Computed values

HISS run on α-quartz SiO2 (space group P3221), substitutional lead on the silicon site, total magnetic moment 1 μB for q = -1 and 0 μB for q = -2 finished: mass-weighted displacement ΔQ between the charge states (-1/-2) = 11.27 amu^½ Å, largest displacement of an atom between the charge states (-1/-2) = 1.14 Å
DD-r2SCAN run on bixbyite In2O3, pair made of an oxygen vacancy and hydrogen in an interstitial position, spin-polarized, total moment 1 μB at charge state +2 and 0 μB at charge state +1, not the lowest-energy structure but a metastable one at charge state +2 (remark: one charge is never the lowest (negative U); the pair isn't bound at some charges) finished: mass-weighted displacement ΔQ between the charge states (+2/+1) = 4.49 amu^½ Å, largest displacement of an atom between the charge states (+2/+1) = 1.72 Å
DD-r2SCAN run on diamond cubic Si (space group Fd-3m), Co on Si's site, net spin 1 μB at charge 0 and 2 μB at charge -1 (remark: may be a broken-symmetry spin state) finished: mass-weighted displacement ΔQ between the charge states (0/-1) = 1.64 amu^½ Å, largest displacement of an atom between the charge states (0/-1) = 0.10 Å
DFT-HSE06 run on vacant O site near the junction of HfO2 with the (001) surface of Si, 4.2 Å from the lower Si(001) interface (interface 2) into the amorphous HfO2, bonded to 3 Hf atoms (remark: one site in one model; one charge is only metastable; the defect moves or rebonds away from this site; not converged with the cell's size; a lower structure may be missing; this method missed its lab check; includes rebonding) finished: mass-weighted displacement ΔQ between the charge states (+2/0) = 16.0 amu^½ Å
HISS run on zinc-blende GaAs (space group F-43m), vacancy of Ga, net spin 3 μB at charge 0 and 2 μB at charge -1 (remark: the spin is unsure) finished: mass-weighted displacement ΔQ between the charge states (0/-1) = 4.66 amu^½ Å, largest displacement of an atom between the charge states (0/-1) = 0.30 Å
HISS run on beta-Si3N4 (space group P63/m), substitutional palladium on the silicon site, total magnetic moment 1 μB for q = +1 and 2 μB for q = 0 (remark: the spin is unsure) finished: mass-weighted displacement ΔQ between the charge states (+1/0) = 1.48 amu^½ Å, largest displacement of an atom between the charge states (+1/0) = 0.15 Å
HISS run on monoclinic ZrO2 (space group P21/c), substitutional osmium on the zirconium site, spin-polarized, total moment 0 μB at charge state -2 and 1 μB at charge state -3, not the lowest-energy structure but a metastable one at charge state -2 (remark: one charge is never the lowest (negative U)) finished: mass-weighted displacement ΔQ between the charge states (-2/-3) = 17.79 amu^½ Å, largest displacement of an atom between the charge states (-2/-3) = 1.23 Å
HISS run on B3 AlAs, substitutional cobalt on the aluminum site, total magnetic moment 2 μB for q = 0 and 3 μB for q = -1 finished: mass-weighted displacement ΔQ between the charge states (0/-1) = 1.55 amu^½ Å, largest displacement of an atom between the charge states (0/-1) = 0.08 Å
DFT-HSE06 run on O vacancy near the amorphous HfO2/amorphous InGaZn4O7 interface, at a depth of 5.4 Å in amorphous HfO2 from interface 1, 3-fold coordinated by Hf (remark: one site in one model; one charge is only metastable; the defect moves or rebonds away from this site; not converged with the cell's size; a lower structure may be missing; this method missed its lab check; includes rebonding) finished: mass-weighted displacement ΔQ between the charge states (+2/0) = 19.9 amu^½ Å
HISS run on cubic diamond (C), substitutional copper dopant, total magnetic moment 2 μB for q = -1 and 1 μB for q = -2 finished: mass-weighted displacement ΔQ between the charge states (-1/-2) = 0.73 amu^½ Å, largest displacement of an atom between the charge states (-1/-2) = 0.07 Å
DFT-HSE06 run on interstitial-type H defect near the interface of a monoclinic HfO2(001) layer on non-crystalline SiO2, host a-SiO2, depth from interface 2: 0.5 Å, bonded neighbors: 1 O at q = +1, 2 Hf at q = -1 (remark: one site in one model; this method missed its lab check; includes rebonding) finished: mass-weighted displacement ΔQ between the charge states (+1/-1) = 7.1 amu^½ Å
DFT-HSE06 run on monoclinic Hf1 O4 Zr1 (space group Pc), substitutional gallium on the hafnium site, spin-polarized, total moment 2 μB at charge state +1 and 1 μB at charge state 0, not the lowest-energy structure but a metastable one at charge state +1 (remark: the same atoms are lower as another defect) finished: mass-weighted displacement ΔQ between the charge states (+1/0) = 3.16 amu^½ Å, largest displacement of an atom between the charge states (+1/0) = 0.16 Å